DFT results

- alpha-CoSO$_4$: r2SCAN+U a-axis hole effective mass 3.7 mₑ, effective mass of holes in the c direction 6.0 mₑ, hole effective mass along b 14 mₑ
- triclinic C$_{24}$H$_{12}$B$_2$N$_4$S$_4$ (P$\bar{1}$): r2SCAN+rVV10 hole effective mass m$_h$* at 9° from [001] 1.1 mₑ, hole mass 21° off [11$\bar{1}$] 9.0 mₑ, hole mass 14° off [1$\bar{1}$0] 26 mₑ
- orthorhombic KCeAuS$_3$ (Cmcm): r2SCAN+rVV10 a-axis hole effective mass 0.79 mₑ, effective mass of holes in the c direction 2.6 mₑ
- orthorhombic PdSiS (Pca2$_1$): r2SCAN meta-GGA a-axis hole effective mass 0.29 mₑ, hole effective mass along b 0.49 mₑ, effective mass of holes in the c direction 0.67 mₑ
- rhombohedral Tl$_4$Dy$_3$YS$_8$ (R$\bar{3}$m): r2SCAN+rVV10 effective mass of holes in the a–b plane 0.60 mₑ, effective mass of holes in the c direction 0.20 mₑ
- rhombohedral Na$_4$Y$_3$ScS$_8$ (R$\bar{3}$m): r2SCAN meta-GGA effective mass of holes in the a–b plane 0.69 mₑ, effective mass of holes in the c direction 3.7 mₑ
- BaBiRuO6 (P312): r2SCAN meta-GGA effective mass of holes in the a–b plane 18 mₑ
- SrMoO3 (P-1): r2SCAN+U m$_h$* (42° from c*) 1.5 mₑ, hole effective mass at 21° from the normal to the ac plane 1.6 mₑ